First-principles data

## VSnO₄ (Cmmm)
Boltzmann equation in the hybrid HSE06 results
share of the lattice thermal conductivity that is tunnelling between modes in HSE06 at 300 K: 2.35 %
mean width of the phonons, as a share of their frequency, in HSE06 at 300 K: 2.2 %

## HgAg₂GeTe₄ (I-4)
Boltzmann equation in the hybrid HSE06 results
share of the lattice thermal conductivity that is tunnelling between modes in HSE06 at 300 K: 10.44 %
ratio of the best direction's lattice thermal conductivity to the worst's at 300 K by the Boltzmann equation in HSE06: 1.04
lattice thermal conductivity in its worst direction at 300 K by the Boltzmann equation in HSE06: 0.77 W/(m K)
mean width of the phonons, as a share of their frequency, in HSE06 at 300 K: 5.8 %
mean lattice thermal conductivity at 300 K by the Boltzmann equation in HSE06: 0.79 W/(m K)

## MgMn₂P₂O₈ (P-1)
Boltzmann equation in the hybrid HSE06 results
share of the lattice thermal conductivity that is tunnelling between modes in HSE06 at 300 K: 9.53 %
mean width of the phonons, as a share of their frequency, in HSE06 at 300 K: 3.1 %

## Ba₃BO₃As (P6₃/mmc)
Boltzmann equation in the hybrid HSE06 results
share of the lattice thermal conductivity that is tunnelling between modes in HSE06 at 300 K: 9.93 %
ratio of the best direction's lattice thermal conductivity to the worst's at 300 K by the Boltzmann equation in HSE06: 1.32
lattice thermal conductivity in its worst direction at 300 K by the Boltzmann equation in HSE06: 1.18 W/(m K)
mean width of the phonons, as a share of their frequency, in HSE06 at 300 K: 4.4 %
mean lattice thermal conductivity at 300 K by the Boltzmann equation in HSE06: 1.43 W/(m K)

## InSc₃N₂ (P6₃/mmc)
Boltzmann equation in the hybrid HSE06 results
share of the lattice thermal conductivity that is tunnelling between modes in HSE06 at 300 K: 0.72 %
mean width of the phonons, as a share of their frequency, in HSE06 at 300 K: 0.8 %

## NaTlNiF6 (P-31c)
Boltzmann equation in the hybrid HSE06 results
share of the lattice thermal conductivity that is tunnelling between modes in HSE06 at 300 K: 18.2 %
mean width of the phonons, as a share of their frequency, in HSE06 at 300 K: 4.7 %